First-principles data

| formula | space group | case | method | calculated band gap [eV] |
|---|---|---|---|---|
| ScPdIn$_{2}$ | Cmcm, no. 63 | (001) slab, t$_{film}$ = 7.3 Å | HSE12s | 0.00 |
| Sb3Te2Se2 | C2/m | - | HISS | 0.00 |
| half-Heusler ScPtSn | - | (110) slab, t$_{film}$ = 6.7 Å | BEEF-vdW | 0.00 |
| MgMnAu$_{2}$ | P4/mmm, no. 123 | (110) slab, t$_{film}$ = 9.1 Å | HSE06 | 0.00 |